Computed values

RuMo (space group R-3m), (11-20) surface, 6.9 Å film by GGA-PBEsol → mean density of states in a window of roughly ±0.2 eV centred on E$_{F}$ 1.181 states/eV per atom
cubic Co$_{3}$Fe (111) (space group Pm-3m), 4.0 Å slab by DFT-LDA → mean density of states in a window of roughly ±0.2 eV centred on E$_{F}$ 1.356 states/eV per atom, DOS spin polarization near E$_{F}$ -76.56 %, largest on-site spin moment 2.827 Bohr magnetons
hcp Ag (space group P6$_{3}$/mmc) by GGA-PBE → mean density of states in a window of roughly ±0.2 eV centred on E$_{F}$ 0.274 states/eV per atom, mean Fermi velocity ⟨v$_{F}$⟩ 13.64 10⁵ m/s
hexagonal IrMn$_{3}$ (0001) (space group P6$_{3}$/mmc), 8.0 Å slab by vdW-DF-cx (remark: doubtful) → mean density of states in a window of roughly ±0.2 eV centred on E$_{F}$ 1.195 states/eV per atom
orthorhombic CrGe$_{2}$Si$_{2}$W (010) (space group Amm2), 6.9 Å slab by r²SCAN (remark: doubtful) → mean density of states in a window of roughly ±0.2 eV centred on E$_{F}$ 0.768 states/eV per atom
orthorhombic Ge$_{2}$PtTi (space group Pmn2$_{1}$) by r²SCAN → mean density of states in a window of roughly ±0.2 eV centred on E$_{F}$ 0.372 states/eV per atom
RhBi, (10-10) film, about 7 Å thick, with Sn for the outermost Bi by GGA-PBE (remark: doubtful) → mean density of states in a window of roughly ±0.2 eV centred on E$_{F}$ 0.644 states/eV per atom
rhombohedral Al$_{3}$Ni (11-20) (space group R-3m), 8.4 Å slab by vdW-DF-cx → mean density of states in a window of roughly ±0.2 eV centred on E$_{F}$ 0.406 states/eV per atom
tetragonal Hf$_{2}$IMgN$_{3}$ (110) (space group P4/mmm), 11.2 Å slab by DFT-LDA → mean density of states in a window of roughly ±0.2 eV centred on E$_{F}$ 0.308 states/eV per atom
cubic LiPd$_{3}$ (111) (space group Pm-3m), 6.7 Å slab by DFT-LDA → mean density of states in a window of roughly ±0.2 eV centred on E$_{F}$ 1.151 states/eV per atom
C54-Si$_{2}$Ti by GGA-PBE → mean density of states in a window of roughly ±0.2 eV centred on E$_{F}$ 0.358 states/eV per atom
Ti3AgS3 (space group P63/mmc), (0001) surface, 4.5 Å film by DFT-LDA → mean density of states in a window of roughly ±0.2 eV centred on E$_{F}$ 0.876 states/eV per atom
NiB (space group Cmcm), (001) surface, 8.9 Å film by GGA-PBE → mean density of states in a window of roughly ±0.2 eV centred on E$_{F}$ 0.319 states/eV per atom
NbO$_{4}$Ti, film, in (010) orientation,, thickness ≈ 10 Å, indexed as {110} in the underlying tetragonal cell, S substituted for the outermost O by PW91 → mean density of states in a window of roughly ±0.2 eV centred on E$_{F}$ 0.538 states/eV per atom
orthorhombic Ge$_{2}$Hf (001) (space group Cmcm), 9.4 Å slab by GGA-PBEsol → mean density of states in a window of roughly ±0.2 eV centred on E$_{F}$ 0.345 states/eV per atom
tetragonal Au$_{2}$BaMn (110) (space group P4/mmm), 9.7 Å slab by RPBE → mean density of states in a window of roughly ±0.2 eV centred on E$_{F}$ 0.658 states/eV per atom, DOS spin polarization near E$_{F}$ -35.30 %, largest on-site spin moment 4.060 Bohr magnetons